{"formula": "amorphous In-Ga-Zn-O (In:Ga:Zn = 1:1:2)", "case": "O atom (bonded to 1 In, 1 Ga and 2 Zn; 3.12 Å from the defect) at interstitial H (charge +1; as a hydroxyl; nearest metals Zn at 2.6 Å, In at 2.6 Å, In at 2.8 Å, Zn at 2.8 Å and Ga at 3.0 Å)", "xc": "r2SCAN", "remark": "not checked against measurements; a learned potential made the glass; without the cell's charged background, about 0.2 eV higher per unit of positive charge; with the core hole its sign may differ", "initial-state ΔBE(O 1s) vs. the O mean in the defect-free film [eV]": 0.56, "O 1s binding energy shift without final-state effects, relative to the same atom in the absence of the defect [eV]": -0.12}
{"formula": "NiZnSb", "sg": "F-43m", "case": "averaged over orientations, single crystal with fully diffuse surfaces", "xc": "r2SCAN + a Boltzmann size-effect model", "remark": "not checked against measurements; its bulk resistivity comes from a calculation that missed its lab check", "thin-film resistivity at 295 K and 5 nm thickness [μΩ-cm]": 17.0, "thin-film resistivity at 295 K and 10 nm thickness [μΩ-cm]": 12.5, "thin-film resistivity at 295 K and 20 nm thickness [μΩ-cm]": 10.0, "thin-film resistivity at 295 K and 50 nm thickness [μΩ-cm]": 8.56}
{"formula": "single gas-phase pair of neutral Y and Mo atoms", "case": "lowest electronic state found, spin-unrestricted", "xc": "scalar-relativistic PBE0", "remark": "unlike r2SCAN's", "net unpaired electron count at an internuclear distance of 0.35 Å": 3}
{"formula": "amorphous In-Ga-Zn-O (In:Ga:Zn = 1:3:6)", "case": "O atom (bonded to 3 Ga; 3.19 Å from the defect) at interstitial H (charge -1; as H on metal; nearest metals Ga at 1.6 Å, Zn at 1.9 Å, Ga at 2.5 Å, Zn at 3.2 Å and Zn at 3.5 Å)", "xc": "r2SCAN", "remark": "such values missed their lab check; a learned potential made the glass; usually not the lowest form at this charge", "¹⁷O quadrupolar coupling constant C_Q [MHz]": 5.23, "EFG tensor asymmetry": 0.71}
{"formula": "fragmentation pathway [AsOCl2]⁺ → AsOCl + [Cl]⁺ (gas phase)", "xc": "ωB97M-V//ωB97X-D3(BJ)", "remark": "not checked against measurements", "dissociation energy at 0 K [eV]": 4.62}
{"formula": "Sn solute atom in the [001]-tilt Σ5 (310) symmetric grain boundary of bcc Mo", "case": "substituting on the most compressed Mo site, one solute atom per 0.78 nm²", "xc": "r2SCAN", "remark": "this method missed its lab check", "E_seg vs. substitutional solute in bulk Mo (E_seg < 0: segregation favored) [eV]": 0.06}
{"formula": "a Si vacancy near the interface of SiO2 on Si(110)", "case": "8.6 Å into the Si from interface 1, at a site bonded to 4 Si", "xc": "HSE06", "remark": "one site in one model", "net spin magnetic moment in charge state +2 [Bohr magnetons]": 0.00, "shortest distance between Si atoms on opposite sides of the vacancy, charge state +2 [Å]": 3.93}
{"formula": "ligand exchange between [TiO(OH)4]²⁻ and HF in water (yielding [TiOF(OH)3]²⁻ + H2O)", "xc": "ωB97M-V/SMD//B3LYP-D4 with 12 explicit outer waters plus a DLPNO-CCSD(T) correction found without them", "remark": "not checked against measurements, and ωB97M-V/SMD's mean absolute error on binding constants is 1.8 log units", "log K value for the reaction at 25 °C": 8.4}
{"formula": "monoclinic InGaZnO4", "sg": "P2/m, no. 10", "case": "F_O-Li_Zn, Ga and Zn ordered in rows, charge +2, spin 1, on the O site with 3 In and 1 Zn at a mean 2.12 Å, about C1 symmetry, nucleus: Ga with 5 O at 1.87 to 2.11 Å, 1.91 Å from the atom with the most spin", "xc": "HSE06", "nuclear quadrupole coupling constant (NQCC) of gallium-69 [MHz]": -16.1, "asymmetry parameter of the electric-field-gradient (EFG) tensor": 0.70, "spin density integrated over the atom's Voronoi cell [electrons]": -0.011, "spin-up minus spin-down s occupation in the atom's PAW sphere [electrons]": -0.005, "site-projected net spin of p character (PAW sphere) [electrons]": -0.011, "integrated d spin density inside the atomic PAW sphere [electrons]": -0.001}
{"formula": "molybdenite (MoS2)", "sg": "P6_3/mmc, no. 194", "case": "point defect Ce_Mo", "xc": "r2SCAN+rVV10 with HSE06 band edges", "remark": "less sure for a partly filled d or f shell; not checked against measurements", "E(1−/2−) - E_VBM [eV]": 0.80, "E_CBM - E(1−/2−) [eV]": 0.68}
{"formula": "Al(111)/wz-Al0.67Sc0.33N(0001)/Al(111) heterostructure under short-circuit conditions", "case": "8 cation planes thick, ordered alloy with zigzag chains of the rarer cation, fcc Al strained to fit the film, abrupt single-domain model, with 1/3 N removed for each outermost cation at its top interface, polarized away from the top interface", "xc": "TASK on r2SCAN+rVV10 geometries", "remark": "not checked against measurements", "out-of-plane electric field Ez inside the film (negative if antiparallel to P) [MV/cm]": 2.3}
{"formula": "CH3C(O)CHC(CH2)O adsorbed on Rh(111) precovered with 2.5 I per nm²", "case": "1.57 nm² cell", "xc": "rev-vdW-DF2", "remark": "this method missed its lab check on clean surfaces; the clean surface's cell may differ in width", "ΔΔE_ads vs. clean surface (positive = weaker binding) [eV]": 0.04}